Calculated properties

PBE predicts that the (11-20) surface of Sc2Al in P63/mmc (4.9 Å film) has a mean distance to the nearest neighbour of 2.917 Å, a distance between the film's outermost nuclei of 3.065 Å and a shortest distance between two atoms of 2.895 Å.